Calculated properties

compound, case, theory, remark, increase in s-electron count within the atomic sphere relative to the same atom without the defect
amorphous InGaZnO4, "In atom (with a share of the trapped electrons; neighbours O at 2.10, 2.31 and 2.43 Å; nearest metal Zn at 2.64 Å; 2.85 Å from the defect) at interstitial H (charge -1; as a hydroxyl; nearest metals Ga at 2.3 Å, Ga at 2.5 Å, Zn at 2.8 Å, In at 2.9 Å and In at 3.0 Å)", r2SCAN, "a learned potential made the glass; it may ionize in a larger cell; metals trap two of the electrons, and in HSE06 such forms are almost never as stable as charge +1; includes a lasting rearrangement of the glass", 0.30